First-principles data

We ran r2SCAN on Ho14Si4As13 (P-3m1) and found that its mass density is 7.80 g cm⁻³, its energy relative to competing phases is 35 meV/atom and its density of states at the Fermi level is 0.12 per eV per atom.